DFT results

DFT (LDA) run on Zr6C5O (space group C2/m, monoclinic), neutral carbon vacancy defect (site 2 of 3), 36-site supercell, all Δμ = 0 relative to the elemental phases (remark: doubtful: it includes the strain energy of another functional's geometry) finished: energy of formation = 1.48 eV
rMS-RPBEl run on Sc3Pd2In4 (space group P3, trigonal) finished: DOS within ~0.4 eV of EF = 0.397 states/eV per atom
r2SCAN+rVV10 run on V3C (space group Pnma, orthorhombic), (010) surface plane, thickness t = 16.4 Å finished: surface energy = 3.56 J m⁻²
HSE06+D3(BJ) run on BiInSb2Te6 (space group P1), neutral Sb vacancy (site 2 of 2), 30-atom cell finished: calculated gap between the highest occupied and lowest unoccupied levels = 0.000 eV
DFT-PBEsol run on Hg5Se3Te2 (space group Imm2), (010) surface, 11.1 Å film finished: ionization energy = 5.00 eV
SOGGA run on Rh3Pt7 (space group C2/m, monoclinic), (100) surface plane, thickness t = 20.6 Å finished: DOS within ~0.2 eV of EF = 1.894 states/eV per atom
DFT-r2SCAN run on Mg2Y4MnCrB2 (space group I4/mmm, tetragonal) finished: transverse wave speed cT in a polycrystalline solid = 3.486 km/s, Debye temperature from elastic constants = 408.0 K
DFT-r2SCAN run on Sc5AsSe5 (space group C2/m), (100) surface, 17.1 Å film finished: DOS within ~0.2 eV of EF = 0.428 states/eV per atom
vdW-DF2 run on Sr2MnTe2F2 (space group P-4m2, tetragonal), bismuth on the manganese site, 1/4 substitution finished: total spin moment ms of the cell = 4 Bohr magnetons, maximum local spin moment = 4.281 Bohr magnetons
r2SCAN+SOC run on CaIn3Bi2 (space group C2/c), (100) surface, 10.6 Å film finished: E_vac − EF = 4.12 eV
DFT-r2SCAN run on Ga6Al2N5P3 (space group Pm), Ge substituting for P (site 1 of 3), 1 in 6 finished: calculated gap between the highest occupied and lowest unoccupied levels = 0.000 eV
DFT-HSE06 run on RbCrSe2 (space group R-3m, rhombohedral), neutral chromium self-interstitial, calculated in a cell of 28 atoms (remark: doubtful) finished: calculated maximum bandgap in the neighbourhood of the Fermi energy = 1.064 eV
DFT-HSE06 run on KDP-type H6AsNO4, tin on the arsenic site, 1/4 substitution (remark: doubtful: it includes the strain energy of another functional's geometry) finished: ΔE_sub = 2.77 eV
DFT-PBEsol run on L12 MgPt3, (311) surface plane, thickness t = 10.6 Å finished: DOS within ~0.2 eV of EF = 0.804 states/eV per atom
rVV10+SOC run on BaBePH (space group P3m1, trigonal) finished: harmonic average of the effective mass of holes over crystal directions = 1.763 m_e, G_VRH = 41.89 GPa, Young's modulus (Voigt–Reuss–Hill average) = 101.6 GPa, elastic stiffness c11 = 114.8 GPa, elastic stiffness c12 = 29.22 GPa
SCAN+rVV10 run on Ca2PtAu (space group P21/m), (010) surface, 8.8 Å film (remark: doubtful) finished: DOS within ~0.2 eV of EF = 0.401 states/eV per atom
WC run on HfZrAu2 (space group P4mm, tetragonal) finished: DOS within ~0.4 eV of EF = 0.527 states/eV per atom
GAM run on Ag5Cu2 (space group C2/m, monoclinic), neutral copper vacancy defect, copper-rich, 35 atoms/cell (remark: doubtful: it includes the strain energy of another functional's geometry) finished: energy of formation = 0.51 eV
DFT-HSE06 run on Ti4Mo3, (10-11) film, roughly 11 Å in thickness, a {433} face of the cubic parent, outermost titanium substituted with hafnium finished: DOS within ~0.2 eV of EF = 0.882 states/eV per atom
DFT-PBEsol run on MgSc3Au2 (space group Pmc2_1, orthorhombic), neutral magnesium vacancy defect, calculated in a cell of 24 atoms finished: DOS within ~0.4 eV of EF = 0.836 states/eV per atom
r2SCAN+SOC run on Pd4NiCuSn2 (space group Pmmm, orthorhombic), neutral palladium on the tin site, 32-site supercell, all Δμ = 0 relative to the elemental phases (remark: doubtful: it includes the strain energy of another functional's geometry) finished: energy of formation = 0.84 eV
DFT-PBEsol run on Sc4Ni3PtCu4Sn4 (space group P-43m, cubic) finished: reflectance (589 nm) = 50.27 %, imaginary part of the refractive index at 589 nm = 2.851, optical constant n at 193 nm = 1.492, imaginary part of the refractive index at 193 nm = 2.445
DFT-r2SCAN run on LaY2Ga3N6 (space group C2, monoclinic) finished: conduction-band effective mass = 0.63 m_e
DFT-r2SCAN run on K2PtAs2 (space group C2/c), neutral As interstitial, 30-atom cell finished: maximum host-atom displacement = 0.457 Å